Calculated properties

According to HSE06, FeAsTe (P21/c) has a lowest optical phonon at the zone centre (negative if imaginary) of 107.4 cm⁻¹.